Calculated properties

We ran HSE on RaIBr in P4/nmm and found that its computed minimum direct band gap is 4.56 eV.
When BaPbCu4O4 in P2/c is calculated with HSE, the computed minimum direct band gap is 2.35 eV.
We ran HSE on AgBi2SbO6 in R3 and found that its computed minimum direct band gap is 3.97 eV.
When Rb2Se2 in P-62m is calculated with HSE, the computed minimum direct band gap is 2.19 eV.
When La2CI2 in R-3m is calculated with HSE, the computed minimum direct band gap is 0.95 eV.
We ran HSE on BiBO3 in Cc and found that its computed minimum direct band gap is 4.88 eV.
When TlInSi2Se6 in I4/mcm is calculated with HSE, the computed minimum direct band gap is 2.74 eV.
When LiSrAs in P6_3/mmc is calculated with HSE, the computed minimum direct band gap is 1.93 eV.
When CoMnO4 in I4_1md is calculated with r2SCAN+U, the computed minimum direct band gap is 0.50 eV.
When NaNi2AlO4 in Cmmm is calculated with r2SCAN+U, the computed minimum direct band gap is 3.86 eV.
We ran HSE on olivine LiScGeO4 and found that its computed minimum direct band gap is 5.96 eV.
When Ta2OsPtSn2 in I-42d is calculated with HSE, the computed minimum direct band gap is 1.58 eV.
When HfP2S6 in Fdd2 is calculated with HSE, the computed minimum direct band gap is 3.36 eV.
We ran r2SCAN+U on MnFe2O4 in Cm and found that its computed minimum direct band gap is 0.48 eV.
When Li3RuO4 in P2/c is calculated with r²SCAN, the computed minimum direct band gap is 1.51 eV.
When elpasolite Rb2KYF6 in Fm-3m is calculated with GGA-PBE, the computed minimum direct band gap is 6.03 eV.
We ran GGA-PBE on Lu4(CN2)3Cl6 in C2 and found that its computed minimum direct band gap is 4.56 eV.
When PbSn(BO3)2 in R-3 is calculated with r2SCAN+U, the computed minimum direct band gap is 4.61 eV.
When SrGdCoO4 in I4mm is calculated with r2SCAN+U, the computed minimum direct band gap is 2.12 eV.
When scheelite-type AgIO4 is calculated with HSE, the computed minimum direct band gap is 1.96 eV.
We ran HSE on Rb2Hf2O5 in C2/m and found that its computed minimum direct band gap is 5.13 eV, its calculated density is 5.82 g/cm^3 and its energy relative to the most stable decomposition products is 43 meV/atom.
We ran HSE on SbAsTe2I2 in Cm and found that its computed minimum direct band gap is 1.48 eV.
When CuHgSBr in Pmma is calculated with HSE, the computed minimum direct band gap is 1.98 eV.
We ran HSE on CsTl2GaF6 in F-43m and found that its computed minimum direct band gap is 5.33 eV, its calculated density is 6.22 g/cm^3 and its energy relative to the most stable decomposition products is 13 meV/atom.